First-principles data

With HSE06 ΔSCF, we obtain for a Si atom (bonded to 1 F at 1.58 Å and 3 O at 1.60 to 1.62 Å; bonded to the added F; 3.8 Å into the amorphous SiO2 from the interface) at an O dangling bond (backed by one Si) with F in place of the O (charge 0; 5.4 Å into the amorphous SiO2 from the interface) in a stack of SiO2 on Si(001) (model 3) (remark: atoms' shifts narrowly missed their lab check; one small model of the interface; the frozen core made Si's shifts 12% too large in test molecules; includes this model's interface dipole) a Si 2p BE shift (zero at the mean line inside defect-free Si) of 4.42 eV.